Relaxed structures from a DFT study of Ge on Al's site at the Sb core of the 90° Shockley partial in AlSb (F-43m)

They can include metastable forms and reference structures, such as a clean host or a free molecule. Learned potentials proposed many of the starting structures, and made any amorphous part.

The defect in the dipole's cell (Al287GeSb288, charge -3), relaxed in r2SCAN:
576
Lattice="21.3824 -21.4636 0.0156 23.9224 21.4636 -0.0279 0 0 17.4789" pbc="T T T"
Sb 22.263 -18.342 0.042
Al 24.756 -17.44 0.037
Sb 17.069 -14.755 0.027
Sb 24.639 -14.765 0.026
Al 19.595 -13.858 0.03
Al 27.124 -13.829 0.016
Sb 11.954 -11.19 0.025
Sb 19.559 -11.174 0.023
Sb 27.077 -11.173 0.013
Al 14.49 -10.269 0.006
Al 22.085 -10.282 0.02
Sb 29.576 -7.66 0.006
Sb 22.113 -7.604 0.021
Al 32.088 -6.837 0.018
Al 9.366 -6.675 0.025
Al 17.083 -6.691 0.014
Al 24.637 -6.703 0.016
Sb 32.114 -4.209 0.035
Sb 39.435 -4.065 0.003
Sb 9.272 -3.994 0.032
Sb 17.214 -4.013 0.009
Sb 24.755 -4.028 0.021
Al 4.175 -3.131 0.031
Al 19.781 -3.122 0.016
Al 27.284 -3.123 0.012
Sb 20.162 -0.46 0.012
Sb 27.601 -0.457 0.005
Sb 41.587 -0.446 0.031
Al 22.696 0.46 0.006
Sb 8.317 3.118 -0.002
Sb 23.043 3.128 0.007
Sb 30.68 3.054 -0.013
Sb 38.583 3.066 0.032
Sb 15.646 3.265 0.002
Al 25.598 4.017 0.002
Al 41.098 4.021 0.02
Al 18.137 4.096 0.009
Sb 33.331 6.603 -0.013
Sb 25.704 6.7 0.002
Sb 18.206 6.754 0
Al 20.71 7.63 0.001
Al 28.251 7.57 -0.001
Al 35.869 7.553 0
Sb 20.722 10.301 -0.002
Sb 28.272 10.26 -0.001
Al 15.713 11.136 -0.005
Al 30.808 11.15 -0.003
Al 23.234 11.185 -0.001
Sb 15.669 13.792 -0.011
Sb 30.771 13.842 -0.004
Sb 23.184 13.861 -0.003
Al 18.145 14.713 0.011
Al 25.699 14.751 0
Sb 25.581 17.427 0
Al 20.533 18.356 0.017
Sb 3.815 -0.461 0.126
Al 8.667 0.428 0.079
Al 39.011 0.381 0.112
Al 1.274 0.453 0.074
Al 15.093 0.679 0.331
Al 12.733 0.666 1.418
Sb 13.315 -3.893 2.032
Al 13.254 -6.6 2.128
Sb 11.949 3.176 2.071
Al 9.487 7.64 2.13
Sb 18.498 -18.326 2.219
Al 21.005 -17.424 2.221
Sb 20.877 -14.75 2.211
Sb 28.378 -14.724 2.183
Al 15.749 -13.899 2.209
Al 23.388 -13.857 2.207
Sb 15.746 -11.191 2.199
Sb 23.341 -11.182 2.202
Sb 30.836 -11.174 2.173
Al 18.284 -10.283 2.209
Al 25.849 -10.276 2.201
Al 33.357 -10.345 2.187
Al 10.693 -10.244 2.211
Sb 33.335 -7.702 2.192
Sb 18.321 -7.592 2.215
Sb 25.868 -7.607 2.2
Sb 10.703 -7.526 2.206
Al 35.825 -6.805 2.197
Al 20.864 -6.702 2.208
Al 28.381 -6.718 2.19
Sb 35.773 -4.136 2.197
Sb 5.493 -4.01 2.222
Sb 20.993 -4.021 2.217
Sb 28.476 -4.049 2.195
Al 30.991 -3.165 2.195
Al 15.96 -3.065 2.173
Al 23.539 -3.113 2.207
Ge 38.216 -3.125 2.198
Sb 31.247 -0.493 2.194
Sb 37.601 -0.537 2.202
Sb 23.863 -0.444 2.221
Al 33.838 0.35 2.199
Al 19.039 0.452 2.23
Al 26.421 0.461 2.205
Al 42.805 0.469 2.202
Sb 34.553 2.975 2.192
Sb 4.623 3.113 2.203
Sb 19.308 3.128 2.195
Sb 26.842 3.123 2.195
Al 37.18 3.871 2.191
Al 21.824 4.033 2.2
Al 29.44 3.969 2.193
Al 7.08 4.078 2.157
Al 14.396 4.153 2.158
Sb 37.136 6.601 2.184
Sb 21.934 6.713 2.191
Sb 29.514 6.668 2.189
Sb 14.46 6.794 2.185
Al 32.075 7.534 2.189
Al 16.969 7.625 2.187
Al 24.46 7.603 2.192
Sb 16.968 10.282 2.184
Sb 24.487 10.285 2.188
Sb 32.095 10.25 2.184
Al 19.466 11.173 2.186
Al 27.015 11.174 2.188
Sb 19.42 13.843 2.184
Sb 26.979 13.86 2.188
Al 21.917 14.745 2.183
Al 29.506 14.767 2.189
Sb 21.795 17.416 2.182
Al 24.287 18.329 2.182
Sb 23.948 21 2.2
Al 8.017 -3.048 2.257
Sb 16.545 -0.445 2.265
Al 5.124 0.457 2.283
Sb 7.721 -0.373 2.433
Sb 12.774 -0.404 3.949
Sb 14.497 -7.522 4.349
Al 12.159 -3.001 4.277
Al 39.016 0.38 4.287
Sb 15.563 3.117 4.323
Al 10.748 4.119 4.281
Sb 10.731 6.773 4.301
Sb 22.269 -18.337 4.403
Al 24.766 -17.435 4.402
Sb 17.072 -14.763 4.388
Sb 24.639 -14.763 4.39
Al 19.597 -13.864 4.392
Al 27.137 -13.862 4.382
Sb 11.957 -11.193 4.389
Sb 19.563 -11.182 4.387
Sb 27.082 -11.196 4.379
Al 22.087 -10.287 4.386
Al 29.586 -10.313 4.362
Al 14.481 -10.236 4.373
Sb 29.574 -7.663 4.371
Sb 22.119 -7.609 4.385
Al 32.088 -6.843 4.369
Al 17.06 -6.658 4.396
Al 24.639 -6.7 4.383
Al 9.448 -6.552 4.397
Sb 32.111 -4.214 4.355
Sb 39.44 -4.061 4.394
Sb 17.154 -3.968 4.408
Sb 24.764 -4.027 4.383
Sb 9.479 -3.818 4.406
Al 34.566 -3.262 4.43
Al 4.143 -3.14 4.395
Al 19.744 -3.103 4.398
Al 27.29 -3.123 4.381
Sb 3.785 -0.467 4.398
Sb 27.606 -0.458 4.399
Sb 41.595 -0.443 4.378
Al 15.275 0.429 4.424
Al 30.164 0.389 4.427
Al 1.256 0.455 4.393
Al 22.674 0.462 4.431
Sb 23.052 3.13 4.388
Sb 30.681 3.054 4.4
Sb 38.582 3.065 4.352
Sb 8.255 3.252 4.373
Al 33.311 3.877 4.399
Al 18.066 4.017 4.372
Al 25.606 4.023 4.389
Al 41.097 4.015 4.36
Sb 33.333 6.601 4.388
Sb 18.176 6.694 4.37
Sb 25.716 6.709 4.378
Al 13.226 7.641 4.367
Al 20.683 7.598 4.376
Al 28.265 7.588 4.379
Al 35.872 7.551 4.369
Sb 13.213 10.284 4.369
Sb 20.706 10.276 4.373
Sb 28.298 10.286 4.372
Al 15.717 11.148 4.369
Al 23.218 11.17 4.373
Al 30.838 11.196 4.37
Sb 15.672 13.802 4.374
Sb 23.17 13.848 4.372
Sb 30.839 13.909 4.368
Al 18.149 14.718 4.356
Al 25.683 14.741 4.37
Sb 25.557 17.416 4.37
Al 20.539 18.358 4.35
Sb 20.122 -0.44 4.477
Sb 34.212 -0.661 4.63
Al 8.838 0.663 4.715
Al 11.195 0.656 5.801
Sb 11.925 3.17 6.449
Sb 30.831 -11.188 6.543
Sb 31.47 -0.617 6.503
Al 14.418 4.046 6.521
Al 37.292 3.998 6.547
Sb 14.446 6.714 6.538
Sb 37.202 6.693 6.549
Al 9.488 7.622 6.5
Al 29.49 14.746 6.546
Sb 21.777 17.431 6.549
Sb 18.485 -18.325 6.578
Al 20.997 -17.431 6.584
Sb 20.875 -14.753 6.578
Sb 28.37 -14.723 6.582
Al 23.387 -13.863 6.576
Al 15.8 -13.844 6.57
Sb 15.77 -11.152 6.553
Sb 23.337 -11.187 6.572
Al 18.305 -10.268 6.569
Al 25.845 -10.284 6.561
Al 33.341 -10.326 6.563
Al 10.695 -10.247 6.574
Sb 33.318 -7.688 6.565
Sb 18.339 -7.587 6.564
Sb 25.861 -7.615 6.565
Sb 10.702 -7.531 6.577
Al 35.81 -6.804 6.583
Al 20.879 -6.701 6.569
Al 28.375 -6.735 6.559
Al 13.25 -6.599 6.555
Sb 35.753 -4.165 6.607
Sb 28.464 -4.074 6.558
Sb 5.465 -4.04 6.569
Sb 21.008 -4.026 6.565
Sb 13.305 -3.89 6.551
Al 30.987 -3.233 6.553
Al 7.977 -3.071 6.571
Al 23.553 -3.117 6.57
Al 38.157 -3.124 6.582
Al 15.917 -3.032 6.617
Sb 23.914 -0.453 6.59
Sb 37.931 -0.457 6.563
Al 4.901 0.444 6.623
Al 18.821 0.459 6.648
Al 26.451 0.457 6.597
Al 42.817 0.47 6.567
Sb 4.61 3.121 6.577
Sb 19.277 3.118 6.566
Sb 26.852 3.123 6.578
Sb 34.765 3.061 6.554
Al 21.806 4.019 6.567
Al 29.446 3.976 6.592
Al 7.078 4.082 6.584
Sb 21.926 6.702 6.561
Sb 29.516 6.673 6.57
Al 32.076 7.541 6.573
Al 16.947 7.602 6.55
Al 24.452 7.594 6.562
Sb 16.959 10.268 6.553
Sb 24.48 10.277 6.557
Sb 32.095 10.256 6.559
Al 19.454 11.183 6.552
Al 27.008 11.163 6.556
Sb 26.965 13.846 6.553
Sb 19.406 13.86 6.554
Al 21.907 14.758 6.552
Al 24.278 18.337 6.553
Sb 23.987 21.016 6.57
Sb 7.388 -0.449 6.668
Al 35.408 0.435 6.678
Sb 16.211 -0.36 6.787
Sb 11.154 -0.432 8.312
Al 11.788 -3.032 8.639
Al 10.758 4.107 8.644
Al 14.497 -10.26 8.743
Al 29.585 -10.31 8.729
Sb 29.576 -7.662 8.741
Sb 14.534 -7.565 8.717
Sb 17.219 -4.009 8.749
Sb 39.434 -4.046 8.749
Al 27.3 -3.126 8.748
Sb 34.151 -0.572 8.749
Sb 27.7 -0.471 8.747
Al 30.306 0.342 8.744
Sb 30.749 3.026 8.747
Sb 8.315 3.119 8.738
Sb 38.618 3.135 8.742
Sb 15.644 3.266 8.742
Al 41.131 4.05 8.74
Al 18.134 4.097 8.749
Sb 33.359 6.58 8.745
Sb 10.72 6.76 8.685
Sb 18.204 6.755 8.74
Al 13.225 7.616 8.719
Al 20.706 7.638 8.742
Al 35.885 7.565 8.737
Sb 13.211 10.266 8.724
Sb 20.717 10.309 8.739
Sb 28.272 10.262 8.746
Al 15.713 11.144 8.739
Al 23.229 11.193 8.739
Al 30.808 11.153 8.744
Sb 15.677 13.798 8.747
Sb 30.77 13.845 8.739
Sb 23.178 13.869 8.738
Al 18.148 14.749 8.739
Al 25.693 14.756 8.738
Sb 25.573 17.432 8.736
Al 20.521 18.347 8.739
Sb 22.256 -18.341 8.776
Al 24.751 -17.441 8.774
Sb 24.636 -14.766 8.763
Sb 17.091 -14.73 8.76
Al 19.612 -13.844 8.764
Al 27.122 -13.831 8.754
Sb 11.961 -11.181 8.761
Sb 19.568 -11.162 8.76
Sb 27.075 -11.175 8.75
Al 22.093 -10.276 8.757
Sb 22.119 -7.598 8.759
Al 32.085 -6.821 8.752
Al 9.367 -6.675 8.765
Al 17.089 -6.686 8.752
Al 24.643 -6.7 8.754
Sb 32.093 -4.199 8.759
Sb 9.271 -3.994 8.772
Sb 24.766 -4.025 8.755
Al 34.53 -3.188 8.763
Al 4.169 -3.129 8.768
Al 19.787 -3.119 8.758
Sb 20.166 -0.458 8.758
Sb 41.622 -0.441 8.757
Al 8.664 0.429 8.819
Al 1.268 0.454 8.807
Al 22.703 0.459 8.763
Al 39.085 0.47 8.764
Sb 23.044 3.128 8.755
Al 33.391 3.841 8.756
Al 25.599 4.016 8.761
Sb 25.704 6.7 8.751
Al 28.251 7.572 8.755
Sb 3.811 -0.459 8.862
Al 15.091 0.68 9.071
Al 12.731 0.667 10.158
Sb 13.316 -3.892 10.772
Sb 11.947 3.177 10.81
Sb 20.878 -14.749 10.95
Sb 28.374 -14.725 10.922
Al 23.387 -13.862 10.946
Al 15.804 -13.84 10.949
Sb 23.335 -11.189 10.941
Sb 30.831 -11.174 10.913
Sb 15.773 -11.146 10.939
Al 18.307 -10.256 10.948
Al 25.842 -10.29 10.941
Al 33.348 -10.335 10.926
Sb 33.325 -7.695 10.932
Sb 25.853 -7.627 10.939
Sb 10.705 -7.526 10.945
Al 28.364 -6.754 10.929
Al 35.805 -6.77 10.936
Al 20.878 -6.689 10.947
Al 13.256 -6.598 10.867
Sb 28.435 -4.101 10.934
Sb 35.746 -4.124 10.936
Al 30.931 -3.213 10.936
Al 15.961 -3.064 10.912
Al 23.56 -3.107 10.946
Al 38.176 -3.125 10.938
Sb 31.417 -0.623 10.936
Sb 37.882 -0.456 10.939
Al 35.291 0.341 10.938
Al 26.491 0.439 10.945
Al 42.815 0.481 10.942
Sb 34.778 3.02 10.932
Sb 4.616 3.113 10.943
Sb 19.304 3.129 10.934
Sb 26.871 3.11 10.935
Al 29.478 3.946 10.933
Al 21.818 4.038 10.939
Al 37.287 4.006 10.93
Al 7.075 4.077 10.896
Al 14.393 4.156 10.897
Sb 21.929 6.719 10.93
Sb 29.529 6.652 10.929
Sb 37.203 6.699 10.923
Sb 14.459 6.797 10.924
Al 32.09 7.526 10.928
Al 9.483 7.64 10.87
Al 16.968 7.627 10.927
Al 24.453 7.61 10.931
Sb 32.101 10.246 10.924
Sb 16.969 10.282 10.923
Sb 24.482 10.293 10.928
Al 19.461 11.192 10.925
Al 27.01 11.182 10.928
Sb 19.409 13.861 10.923
Sb 26.974 13.867 10.928
Al 21.906 14.758 10.923
Al 29.502 14.772 10.928
Sb 21.784 17.429 10.921
Al 24.277 18.331 10.922
Sb 23.952 21.005 10.939
Sb 18.495 -18.315 10.958
Al 21.003 -17.424 10.961
Al 10.698 -10.244 10.951
Sb 18.336 -7.571 10.954
Sb 5.487 -4.006 10.962
Sb 21.01 -4.011 10.956
Al 8.013 -3.047 10.997
Sb 16.542 -0.444 11.005
Sb 23.908 -0.441 10.96
Al 5.117 0.457 11.023
Al 19.035 0.453 10.969
Sb 7.716 -0.372 11.173
Sb 12.772 -0.404 12.688
Al 12.159 -3.001 13.016
Al 10.746 4.121 13.021
Sb 10.73 6.775 13.04
Sb 22.261 -18.337 13.148
Al 24.76 -17.436 13.144
Sb 24.637 -14.764 13.132
Sb 17.093 -14.738 13.133
Al 27.135 -13.863 13.123
Al 19.614 -13.85 13.136
Sb 11.964 -11.184 13.133
Sb 19.572 -11.17 13.129
Sb 27.08 -11.198 13.121
Al 22.094 -10.28 13.128
Al 29.584 -10.314 13.105
Al 14.488 -10.227 13.115
Sb 29.574 -7.665 13.115
Sb 22.125 -7.603 13.126
Sb 14.501 -7.515 13.09
Al 32.085 -6.827 13.114
Al 17.064 -6.653 13.136
Al 24.645 -6.698 13.124
Al 9.449 -6.553 13.136
Sb 32.091 -4.203 13.112
Sb 17.159 -3.964 13.147
Sb 24.774 -4.025 13.128
Sb 39.438 -4.042 13.126
Sb 9.478 -3.818 13.144
Al 34.529 -3.193 13.11
Al 4.137 -3.138 13.137
Al 19.75 -3.101 13.135
Al 27.306 -3.127 13.124
Sb 34.152 -0.576 13.127
Sb 3.78 -0.465 13.141
Sb 27.704 -0.472 13.135
Sb 41.628 -0.438 13.13
Al 30.305 0.343 13.126
Al 1.249 0.456 13.14
Al 39.087 0.469 13.113
Sb 30.749 3.026 13.119
Sb 15.561 3.117 13.062
Sb 23.053 3.13 13.119
Sb 38.616 3.133 13.121
Sb 8.253 3.254 13.112
Al 33.391 3.84 13.108
Al 18.064 4.018 13.111
Al 25.607 4.022 13.109
Al 41.13 4.044 13.119
Sb 33.361 6.578 13.109
Sb 18.174 6.695 13.109
Sb 25.716 6.709 13.108
Al 13.224 7.647 13.106
Al 20.679 7.605 13.114
Al 28.264 7.59 13.102
Al 35.888 7.562 13.111
Sb 13.212 10.29 13.105
Sb 20.701 10.284 13.111
Sb 28.298 10.288 13.105
Al 15.717 11.156 13.103
Al 23.213 11.178 13.112
Al 30.838 11.199 13.102
Sb 15.68 13.807 13.095
Sb 23.164 13.856 13.11
Sb 30.838 13.912 13.104
Al 25.678 14.746 13.11
Al 18.152 14.754 13.107
Sb 25.549 17.421 13.112
Al 20.527 18.35 13.107
Sb 20.126 -0.438 13.21
Al 15.272 0.43 13.163
Al 22.681 0.461 13.153
Al 8.835 0.664 13.454
Al 11.193 0.657 14.539
Al 35.407 0.434 15.197
Sb 11.925 3.17 15.187
Al 9.488 7.622 15.241
Sb 18.485 -18.325 15.341
Al 20.997 -17.431 15.336
Sb 20.875 -14.753 15.325
Sb 28.37 -14.723 15.323
Al 23.386 -13.863 15.32
Al 15.799 -13.844 15.314
Sb 15.769 -11.152 15.297
Sb 23.337 -11.187 15.315
Sb 30.831 -11.188 15.285
Al 18.305 -10.269 15.311
Al 25.845 -10.284 15.303
Al 33.341 -10.327 15.302
Al 10.695 -10.247 15.314
Sb 33.318 -7.688 15.305
Sb 18.339 -7.587 15.305
Sb 25.861 -7.616 15.309
Sb 10.702 -7.531 15.318
Al 35.811 -6.805 15.291
Al 20.878 -6.701 15.309
Al 28.375 -6.735 15.301
Al 13.25 -6.599 15.296
Sb 35.754 -4.166 15.267
Sb 28.464 -4.074 15.316
Sb 5.465 -4.04 15.307
Sb 21.008 -4.026 15.305
Sb 13.305 -3.89 15.29
Al 30.986 -3.231 15.317
Al 7.977 -3.071 15.31
Al 23.553 -3.117 15.307
Al 38.157 -3.124 15.292
Sb 23.914 -0.454 15.311
Sb 37.93 -0.457 15.313
Al 26.451 0.456 15.283
Al 42.816 0.47 15.328
Sb 4.61 3.121 15.317
Sb 19.277 3.118 15.302
Sb 26.852 3.122 15.293
Sb 34.765 3.061 15.311
Al 14.417 4.046 15.26
Al 21.806 4.019 15.298
Al 29.445 3.976 15.273
Al 37.291 3.998 15.316
Al 7.078 4.082 15.324
Sb 14.446 6.714 15.275
Sb 21.926 6.702 15.295
Sb 29.516 6.673 15.287
Sb 37.202 6.692 15.3
Al 32.076 7.54 15.277
Al 16.947 7.602 15.289
Al 24.452 7.594 15.292
Sb 16.959 10.268 15.287
Sb 24.48 10.277 15.291
Sb 32.095 10.255 15.286
Al 19.454 11.183 15.296
Al 27.008 11.163 15.29
Sb 26.965 13.846 15.289
Sb 19.406 13.86 15.293
Al 29.49 14.746 15.284
Al 21.907 14.758 15.298
Sb 21.777 17.431 15.3
Al 24.278 18.337 15.304
Sb 23.987 21.016 15.323
Al 15.917 -3.033 15.355
Sb 31.47 -0.616 15.361
Sb 7.388 -0.449 15.408
Al 4.901 0.444 15.364
Al 18.821 0.459 15.381
Sb 16.211 -0.361 15.524
Sb 11.156 -0.432 17.051
Sb 34.217 -0.66 17.249
Al 34.569 -3.26 17.443
Al 11.789 -3.032 17.378
Al 30.163 0.387 17.44
Al 10.759 4.105 17.383
Sb 10.721 6.758 17.425
Al 29.586 -10.31 17.471
Sb 14.53 -7.572 17.458
Al 33.31 3.877 17.464
Al 13.227 7.61 17.458
Sb 13.212 10.26 17.461
